formula & case & method & remark & result \\
\hline
decomposition of chemisorbed or physisorbed Al(CH₃)₂F to surface-bound Al(CH₃)₂ and F on Al/Co-terminated CoAl(110) & - & optB88-vdW//rev-vdW-DF2 & this method puts whole depositions too far uphill & reaction energy (each species adsorbed separately) 0.49 eV \\
amorphous Si₃N₄ surface with 4.3 NH₂ nm⁻² and 4.3 NH nm⁻² & reaction N-H* + SiMe3Cl → N-SiMe3* + HCl (SiMe3Cl = chlorotrimethylsilane), 1.16 nm² cell & ωB97M-V//r²SCAN+rVV10 & not checked against measurements; its edge-sharing tetrahedra may be unusually reactive; one patch of a glass that a learned potential made; the slab has a lower form & reaction energy (from the separated reactants to the separated products) 0.04 eV \\
reaction Rh(EtCp)(CO)2* + O* → Rh(CO)2* + cyclo[C(CH2CH3)(O)CHCHCHCH]* on Rh(111) & - & rev-vdW-DF2 & this method puts whole depositions too far uphill & reaction energy (each species adsorbed separately) 0.28 eV \\
Si₀.₅Ge₀.₅(100)-(2×1) slab with every dimer atom bonded to a single F & etch step F(g) → F (on the site's own Si), with the surface's Si-Si parted (the first reaction of F• near the Si-Ge back bond of (*Ge)(*Si)SiF2; once the site has reacted with 1 F2), at a site where one Si atom starts bonded to F at 1.59, F at 1.59, Si at 2.34, Ge at 2.38 Å, 1.22 nm² cell & rev-vdW-DF2//r²SCAN+rVV10 & not checked against measurements; one random arrangement of the alloy & reaction energy (from the separated reactants to the product) -4.12 eV \\
otherwise hydrogen-covered silicon (001)-(2×1) surface with SB steps in the rebonded configuration & reaction PH2* + H* → PH* + H2(g) (elimination from an adsorbed fragment; the group's H leaves with the other site's H) at two neighbouring rebonded atoms at a step's foot (Si-PH2 and Si-H), 4.73 nm² cell & HSE06-D3(BJ)//r²SCAN+rVV10 & not checked against measurements & reaction energy (to the separated products, at the best site found) 1.51 eV \\
H-covered Ge(001)-2×1, strained by −1.5% in its plane & reaction H* + H* → H2(g) (recombinative desorption; both atoms leave one Ge atom) with both atoms from the first of two neighbouring top atoms that aren't dimerised (GeH-H and GeH-H), 2.48 nm² cell & HSE06-D3(BJ)//r²SCAN+rVV10 & not checked against measurements & reaction energy (to the separated products) 0.92 eV; reaction energy (to the adsorbed products, before desorption) 1.01 eV \\
N-N bond scission in adsorbed N₂ to give 2 N* on Ir(211) & - & r²SCAN+rVV10//rev-vdW-DF2 & not checked against measurements & reaction energy (each species adsorbed separately) -0.40 eV \\
decomposition of surface-bound CH₂CH to CH₂C* and H* on Ru/Si-terminated CsCl-type RuSi (110) & - & optB88-vdW//rev-vdW-DF2 & not checked against measurements & reaction energy (each species adsorbed separately) 0.03 eV \\
bare α-Al2O3(1-102) & etch step HBr(g) → Br (on 1 Al) + H (on 1 O) (HBr splitting its H-Br bond, starting over Al and O), 1.22 nm² cell & r²SCAN+rVV10 & not checked against measurements & reaction energy (from the separated reactants to the product) -2.05 eV \\
loss of one Br atom from adsorbed MoOBr to the Mo(111) surface, leaving MoO* and Br* & - & RPBE//rev-vdW-DF2 & this method puts whole depositions too far uphill & reaction energy (each species adsorbed separately) -0.15 eV \\
reaction Ni(CH3C(CH2)CH3)Cl* → NiCl* + CH3C(CH2)CH3* on Al/Ni-terminated NiAl(110) & - & optB88-vdW//rev-vdW-DF2 & this method puts whole depositions too far uphill & reaction energy (each species adsorbed separately) 0.69 eV \\
a-SiO₂ in the dried state (surface concentration of free OH: 1.4/nm²) with Si sites that are strained and exposed & reaction [C6H6N]* + Ru(tmm)(CO)3 → [C6H6N]Ru(tmm)(CO)2* + CO (Ru(tmm)(CO)3 = tricarbonyl(trimethylenemethane)ruthenium) at a full inhibitor layer of aniline (bound by aniline → C6H6N* + H*; 1.4 per nm²), less one molecule per cell,, 1.45 nm² cell & optB88-vdW//r²SCAN+rVV10 & not checked against measurements; one patch of a glass that a learned potential made; the separated products may be too high; the slab has a lower form & reaction energy (from the separated reactants to the separated products) 1.39 eV \\
SiCl₃N(CH₃)₂* → N(CH₃)₂* + SiCl₃* on the Si-terminated (101̄1) surface of hexagonal MoSi₂ & - & optB88-vdW//rev-vdW-DF2 & not checked against measurements & reaction energy (each species adsorbed separately) -0.40 eV \\
clean Si(001)-2×1 having a lone phosphorus atom in the subsurface position just under the site & reaction PH3(g) → PH2* + H* (dissociative adsorption) at the two atoms of one dimer (bare Si and bare Si), 2.36 nm² cell & RPBE//r²SCAN+rVV10 & not checked against measurements & reaction energy (from the separated reactants to the product) -1.74 eV \\
the reaction MoNCl2* → MoNCl* + Cl* on Mo/N-terminated β-Mo2N(001) & - & optB88-vdW//rev-vdW-DF2 & this method puts whole depositions too far uphill & reaction energy (each species adsorbed separately) -0.21 eV \\
surface reaction PF₃* → PF₂* + F* on the Si-terminated IrSi(011) surface (axes b < a < c) & - & r²SCAN+rVV10//rev-vdW-DF2 & not checked against measurements & reaction energy (each species adsorbed separately) -1.25 eV \\
dissociation of adsorbed RuF into adsorbed Ru and F on Ru(0001) with 5.9 preadsorbed I atoms per nm² & 1.02 nm² cell & rev-vdW-DF2 & this method puts whole depositions too far uphill & reaction energy (each species adsorbed separately) 0.00 eV \\
surface reaction CH₂CHC* → CHCHC* + H* on the Si-terminated PtSi(011) surface (axes b < a < c) & - & rev-vdW-DF2 & not checked against measurements & reaction energy (each species adsorbed separately) 0.47 eV \\
a-SiC:H with 42 at.% H (modeled as Si₄₀C₄₄H₆₀) & reaction Si-Si + NH3 → Si-NH2 + H-Si of one molecule with one Si-Si bond, mean over 3 typical bonds & PBE0-D3(BJ) on r²SCAN+rVV10 geometries & the same calculation in r2SCAN+rVV10 missed its lab check on reaction energies; the glass is a bond-switching model; many such bonds gave no path; at some sites the attacked bond doesn't fully break & reaction energy (from the free gas and the empty glass, negative if favourable) 1.13 eV \\
otherwise hydrogen-terminated InN(0001) 2×2 surface with nitrogen adatoms & reaction NH2* + H* → NH3(g) (recombinative desorption) at an adatom and the nearest rest atom (N-H and In-NH2), 1.30 nm² cell & HSE06-D3(BJ)//r²SCAN+rVV10 & not checked against measurements; a structure isn't fully relaxed & reaction energy (to the separated products) 2.86 eV; desorption energy of the gaseous product 1.18 eV \\
GaN(0001), with three Cl for every four top Ga atoms & etch step *GaCl + *N + HF(g) + H2O(g) → *GaCl-F + *N-H + H2O(g) (HF splitting its H-F bond over GaCl and N, with H2O as the proton's relay), at a site where one N atom starts bonded to Ga at 1.93, Ga at 1.94, Ga at 1.95, Ga at 1.98 Å, 1.05 nm² cell & RPBE//r²SCAN+rVV10 & not checked against measurements; other bonds change too; the polar slab has an unscreened field; the product isn't quite the equation's & reaction energy (from the separated reactants to the separated products) 1.41 eV; reaction energy (from the separated reactants to the adsorbed products, before desorption) 1.24 eV; desorption energy of the gaseous product 0.16 eV \\
otherwise H-covered GaN(0001), with one Si atom in the nearest like top site that isn't bonded to the site & reaction NH2* + H* → NH3(g) (recombinative desorption) at two neighbouring top atoms (Ga-NH2 and Ga-H), H on three top atoms in four, 1.05 nm² cell & rev-vdW-DF2//r²SCAN+rVV10 & not checked against measurements; the surface rearranged as it relaxed & reaction energy (to the separated products) 2.55 eV; reaction energy (to the adsorbed products, before desorption) 1.13 eV; desorption energy of the gaseous product 1.43 eV \\
Cu(111) (clean surface) & reaction Hf(OtBu)4 → C16H35HfO4* + H* (by C-H scission; Hf(OtBu)4 = tetrakis(tert-butoxo)hafnium) at a full inhibitor layer of ethanol (bound by EtOH → C2H5O* + ½ H2; 4.7 per nm²), 1.48 nm² cell & rev-vdW-DF2//r²SCAN+rVV10 & not checked against measurements; the inhibitors move aside, over an unknown barrier & reaction energy (from the separated reactants to the adsorbed products) 0.73 eV \\
clean C54-TiSi₂(001) surface & reaction Hf(NMe2)4 → C8H23HfN4* + H* (by C-H scission; Hf(NMe2)4 = tetrakis(dimethylamido)hafnium) at a full inhibitor layer of bis(dimethylamino)dimethylsilane (bound by SiMe2(NMe2)2 → SiC4H12N* + C2H6N*; 1.3 per nm²), 1.57 nm² cell & optB88-vdW//r²SCAN+rVV10 & not checked against measurements; a product has no bond to the surface, and might desorb; the slab has a lower form & reaction energy (from the separated reactants to the adsorbed products) 0.55 eV \\